Computed values

According to r2SCAN, SrMgZn2O4 [I-42m] has a hole effective mass m$_h$* in the (001) plane of 1.9 m₀ and an effective mass of holes in the c direction of 4.7 m₀.
At the r2SCAN level, trigonal In$_7$Mg$_2$ [No. 162] shows an ε$_2$^inter(0.5 eV) of 161, an ε$_2$^inter(0.75 eV) of 128, an ε$_2$^inter(1 eV) of 77, an ε$_2$^inter(1.25 eV) of 48, an ε$_2$^inter(1.5 eV) of 36 and an ε$_2$^inter(2 eV) of 18.